Simulation summary

| Formula | Symmetry | System | Method | Remark | Result |
|---|---|---|---|---|---|
| a-SiN:H with 20 at.% H (Si<sub>44</sub>N<sub>62</sub>H<sub>26</sub> model) | - | reaction Si-H + H2O → Si-OH + H2 of one molecule with one Si-H bond, for a single 1.48 Å bond judged typical, the attacked silicon binding hydrogen at 1.48 Å and three nitrogen atoms at 1.73, 1.74 and 1.81 Å, the leaving hydrogen binding 1 Si | PBE0-D3(BJ) on r2SCAN+rVV10 geometries | the same calculation in r2SCAN+rVV10 missed its lab check on reaction energies; the glass is a bond-switching model | reaction energy (from the free gas and the empty glass, with the by-product removed to the gas, negative if favourable) -0.92 eV |
| monoclinic ordered Hf<sub>0.5</sub>Zr<sub>0.5</sub>O<sub>2</sub> | Pc | substitutional Al on the Hf site neighboring a vacant O site, polar orthorhombic phase, Hf and Zr in alternate (001) planes, charge +2, spin 1/2, on the O site with 2 Hf and 2 Zr at a mean 2.19 Å, about C1 symmetry, nucleus: O with 1 Al at 1.96 Å, 1 Hf at 2.05 Å and 1 Zr at 2.19 Å, 2.39 Å from the atom with the most spin | r2SCAN on HSE06 geometries | - | quadrupole coupling eQVzz/h of ¹⁷O -2.45 MHz; net spin on the atom (in its Voronoi cell) 0.205 electrons |
| supported Ru_6 cluster on bare ZrN(100) | - | unreacted adsorbed state | GGA-PBEsol | the same calculation in r2SCAN+rVV10 missed its lab check; the flat form isn't level | energy of the heaped or upright form less the flat-lying form -1.07 eV |
| PtCl2(CO)2 + CH3OH → PtH(CH3O)Cl2(CO)2 (gas phase, oxidative addition) | - | - | transition-state theory with Eckart tunneling on ωB97M-V//ωB97X-D3(BJ) | this method missed its lab check on rates; may be far slower at low pressure | log10 of the reaction probability per collision (100 °C, high-pressure limit) -41.7; log10 of the reaction probability per collision (200 °C, high-pressure limit) -34.1; log10 of the reaction probability per collision (300 °C, high-pressure limit) -29.0; log10 of the reaction probability per collision (400 °C, high-pressure limit) -25.5 |